DFT results

When Al₂CuPt₃ in P3m1 (at the lattice parameters of Ni₃CuAl₂) is calculated with GGA-PBEsol, the density of states within about 0.2 eV of the Fermi level is 0.444 states/eV per atom, the shear modulus (Hill average) is 144.7 GPa, the Young's modulus (Hill average) is 393.2 GPa, the elastic constant C11 is 688.9 GPa, the elastic constant C12 is 361.4 GPa and the elastic constant C13 is 339.5 GPa. When AlCoRh in Fmmm is calculated with vdW-DF, the density of states within about 0.2 eV of the Fermi level is 0.792 states/eV per atom, the spin polarisation near the Fermi level is -37.37 % and the largest spin moment on one atom is 1.586 μB. We ran LDA (VWN) on La₅As₄Bi in I4/mmm and found that its density of states within about 0.2 eV of the Fermi level is 0.093 states/eV per atom. When AgPt₂Sc in P4/mmm is calculated with WC, the density of states within about 0.2 eV of the Fermi level is 0.166 states/eV per atom and the mean Fermi velocity is 5.104 10⁵ m/s. We ran r²SCAN on InAu₅ in R32 and found that its density of states within about 0.2 eV of the Fermi level is 0.279 states/eV per atom. We ran r²SCAN on Au₅Nb in Cmmm (+2% (001) biaxial strain, out-of-plane dimension fixed) and found that its density of states within about 0.2 eV of the Fermi level is 0.796 states/eV per atom, its energy relative to the unstrained cell is 13.36 meV/atom and its mean in-plane stress, positive in tension is 5.713 GPa. Experiment gives Fe0.5Ni0.5 (alloy, Fm-3m) an ordered moment of 2.6 μB (for Fe, neutron diffraction and magnetometry). When L10 NiFe in P4/mmm is calculated with GGA-PBEsol, the density of states within about 0.2 eV of the Fermi level is 0.645 states/eV per atom, the mean Fermi velocity is 4.574 10⁵ m/s, the spin polarisation near the Fermi level is -28.19 % and the largest spin moment on one atom is 2.541 μB. When AuNi₂ZrHf in Cmmm is calculated with r²SCAN, the density of states within about 0.2 eV of the Fermi level is 0.563 states/eV per atom.